First-principles data

Formula & Space group & Case & Method & Density of states within about 0.4 eV of the Fermi level [states/eV per atom] \\
\hline
PdBiSe & P3m1 & neutral interstitial N atom (N(i)), 27 atoms/cell & r²SCAN+SOC & 0.452 \\
A15 Cr3Ru & Pm-3n & - & r²SCAN-L & 1.321 \\
D019 Ti3In & - & - & BLYP & 1.325 \\
NbV7B8 & C2 & - & GAM & 0.358 \\